Q: What does DFT-r2SCAN give for Zr5Sb3P (space group P6_3/mcm)?
A: The compression modulus is 119 GPa.

Q: What does r²SCAN+rVV10 give for OsMgO4 (space group Cmmm)?
A: The mean atomic volume is 10.7 Å³ per atom.